A Ga atom (bonded to 5 O at 1.87 to 2.05 Å) in amorphous In-Ga-Zn oxide (In:Ga:Zn = 3:1:1) (defect-free, quenched sample 7) was studied in r²SCAN with semicore states (remark: such values missed their lab check; a learned potential made the glass), where its ⁷¹Ga quadrupolar coupling constant C_Q equals 16.5 MHz. Randomly placed Nb atoms on Ta sites in tantalum metal in No. 229 (6.0 per 100 lattice sites) was studied in GGA-PBEsol, where its root mean square deviation (RMSD) of atomic positions from the lattice sites equals 0.01 Å and its largest principal lattice strain in any cell vs. the perfect crystal at the same volume (±2 points) equals 0.1 %.